First-principles data

* Na3NpO4(OH)2 (Fdd2): DFT (r2SCAN) H 1s electron count per atom (filled states) 0.3, centre of gravity of the occupied H 1s states with respect to the top of the valence band -4.77 eV
* Mg2PdGa8 (P4/mmm): DFT (r2SCAN) Pd 4d electron count per atom (filled states) 9.2, occupied Pd 4d band center relative to the Fermi level -4.27 eV, Ga 4s electron count per atom (filled states) 1.2, occupied Ga 4s band center relative to the Fermi level -6.02 eV, Ga 4p electron count per atom (filled states) 2.1, occupied Ga 4p band center relative to the Fermi level -3.94 eV
* MgRuSi (Pnma): DFT (r2SCAN) Ru 4d electron count per atom (filled states) 7.8, occupied Ru 4d band center relative to the Fermi level -2.43 eV, Si 3p electron count per atom (filled states) 3.1, occupied Si 3p band center relative to the Fermi level -3.65 eV
* Fr2AmTe3O12 (R-3m): DFT (r2SCAN) Te 5p electron count per atom (filled states) 1.3, centre of gravity of the occupied Te 5p states with respect to the top of the valence band -6.40 eV, O 2p electron count per atom (filled states) 5.0, centre of gravity of the occupied O 2p states with respect to the top of the valence band -3.07 eV
* Rb3Y2PuO6 (C2/m): r2SCAN+U Pu 5f electron count per atom (filled states) 5.3, centre of gravity of the occupied Pu 5f states with respect to the top of the valence band -0.59 eV, O 2p electron count per atom (filled states) 5.0, centre of gravity of the occupied O 2p states with respect to the top of the valence band -3.64 eV
* Ca2CuGa3Ge4 (P-4m2): DFT (r2SCAN) Cu 3d electron count per atom (filled states) 9.8, occupied Cu 3d band center relative to the Fermi level -3.24 eV, Ga 4s electron count per atom (filled states) 1.1, occupied Ga 4s band center relative to the Fermi level -7.32 eV, Ga 4p electron count per atom (filled states) 2.3, occupied Ga 4p band center relative to the Fermi level -4.67 eV
* K2NaMgF6 (Fm-3m): DFT (r2SCAN) K 3p electron count per atom (filled states) 6.0, occupied K 3p band center relative to the Fermi level -9.51 eV, F 2p electron count per atom (filled states) 5.7, occupied F 2p band center relative to the Fermi level -1.05 eV
* PuSI (Pmmn): r2SCAN+rVV10 Pu 6d electron count per atom (filled states) 2.0, Pu 5f electron count per atom (filled states) 5.3, centre of gravity of the occupied Pu 5f states with respect to the top of the valence band -1.11 eV, S 3p electron count per atom (filled states) 4.5, centre of gravity of the occupied S 3p states with respect to the top of the valence band -3.42 eV, I 5p electron count per atom (filled states) 5.2
* BaWF5 (C2/c): r2SCAN+U Ba 5p electron count per atom (filled states) 5.9, centre of gravity of the occupied Ba 5p states with respect to the top of the valence band -11.98 eV, W 5d electron count per atom (filled states) 3.8, centre of gravity of the occupied W 5d states with respect to the top of the valence band -2.58 eV, F 2p electron count per atom (filled states) 5.7, centre of gravity of the occupied F 2p states with respect to the top of the valence band -5.08 eV
* Ag3HfTe4 (P-43m): r2SCAN+rVV10 Ag 4d electron count per atom (filled states) 9.8, occupied Ag 4d band center relative to the Fermi level -4.16 eV, Hf 5d electron count per atom (filled states) 3.0, occupied Hf 5d band center relative to the Fermi level -2.02 eV, Te 5s electron count per atom (filled states) 1.8, occupied Te 5s band center relative to the Fermi level -10.76 eV
* Mn2PdCl8 (C2/m): r2SCAN+U+rVV10 Mn 3d electron count per atom (filled states) 5.1, centre of gravity of the occupied Mn 3d states with respect to the top of the valence band -3.68 eV, Pd 4d electron count per atom (filled states) 8.7, centre of gravity of the occupied Pd 4d states with respect to the top of the valence band -1.54 eV, Cl 3p electron count per atom (filled states) 5.4, centre of gravity of the occupied Cl 3p states with respect to the top of the valence band -2.33 eV
* AcMo(BO3)2 (R-3): r2SCAN+U B 2p electron count per atom (filled states) 1.0, centre of gravity of the occupied B 2p states with respect to the top of the valence band -5.75 eV, O 2p electron count per atom (filled states) 4.9, centre of gravity of the occupied O 2p states with respect to the top of the valence band -4.10 eV
* Ca5LaZn6 (Cmmm): DFT (r2SCAN) La 5d electron count per atom (filled states) 3.4, occupied La 5d band center relative to the Fermi level -1.54 eV, La 4f electron count per atom (filled states) 0.2, occupied La 4f band center relative to the Fermi level -0.77 eV, Zn 3d electron count per atom (filled states) 10, occupied Zn 3d band center relative to the Fermi level -7.17 eV
* La6Rh3P (P21/m): DFT (r2SCAN) P 3p electron count per atom (filled states) 3.8, occupied P 3p band center relative to the Fermi level -2.67 eV
* CsCdIn2Cl5 (I4/mcm): r2SCAN+rVV10 Cs 5p electron count per atom (filled states) 6.0, centre of gravity of the occupied Cs 5p states with respect to the top of the valence band -7.42 eV, Cd 4d electron count per atom (filled states) 10, centre of gravity of the occupied Cd 4d states with respect to the top of the valence band -8.47 eV, In 5s electron count per atom (filled states) 1.9, centre of gravity of the occupied In 5s states with respect to the top of the valence band -2.27 eV
* LiNpSb2O8 (Cmmm): r2SCAN+U Np 6d electron count per atom (filled states) 1.5, centre of gravity of the occupied Np 6d states with respect to the top of the valence band -3.84 eV, Np 5f electron count per atom (filled states) 3.6, centre of gravity of the occupied Np 5f states with respect to the top of the valence band -1.26 eV, Sb 5s electron count per atom (filled states) 0.7, centre of gravity of the occupied Sb 5s states with respect to the top of the valence band -8.49 eV
* RbAmPo2 (R-3m): r2SCAN+rVV10 Rb 4p electron count per atom (filled states) 6.0, occupied Rb 4p band center relative to the Fermi level -11.33 eV, Am 6d electron count per atom (filled states) 1.9, occupied Am 6d band center relative to the Fermi level -2.95 eV, Am 5f electron count per atom (filled states) 6.6, occupied Am 5f band center relative to the Fermi level -0.63 eV
* V2MnGa (Immm): DFT (r2SCAN) V 3d electron count per atom (filled states) 4.0, occupied V 3d band center relative to the Fermi level -1.32 eV, Mn 3d electron count per atom (filled states) 5.7, occupied Mn 3d band center relative to the Fermi level -2.27 eV, Ga 4s electron count per atom (filled states) 1.2, occupied Ga 4s band center relative to the Fermi level -7.02 eV
* LuCo2Ge2 (I4/mmm): DFT (r2SCAN) Ge 4s electron count per atom (filled states) 1.3, occupied Ge 4s band center relative to the Fermi level -9.75 eV, Ge 4p electron count per atom (filled states) 3.1, occupied Ge 4p band center relative to the Fermi level -3.97 eV
* Zn4Al3 (C2/m): DFT (r2SCAN) Zn 3d electron count per atom (filled states) 10, occupied Zn 3d band center relative to the Fermi level -7.96 eV, Al 3p electron count per atom (filled states) 2.7, occupied Al 3p band center relative to the Fermi level -4.22 eV
* Sc4GaSiO (Cmcm): DFT (r2SCAN) Si 3p electron count per atom (filled states) 3.4, occupied Si 3p band center relative to the Fermi level -2.45 eV, O 2p electron count per atom (filled states) 4.9, occupied O 2p band center relative to the Fermi level -6.92 eV
* LaAu8Al2 (P-1): DFT (r2SCAN) Al 3p electron count per atom (filled states) 2.4, occupied Al 3p band center relative to the Fermi level -4.29 eV
* Rb2Ge3P3 (C2/m): r2SCAN+rVV10 Rb 4p electron count per atom (filled states) 6.0, centre of gravity of the occupied Rb 4p states with respect to the top of the valence band -11.75 eV, Ge 4s electron count per atom (filled states) 1.4, centre of gravity of the occupied Ge 4s states with respect to the top of the valence band -8.46 eV, Ge 4p electron count per atom (filled states) 2.6, P 3p electron count per atom (filled states) 3.8
* FeGaF5 (C2/m): r2SCAN+U F 2p electron count per atom (filled states) 5.6, centre of gravity of the occupied F 2p states with respect to the top of the valence band -4.79 eV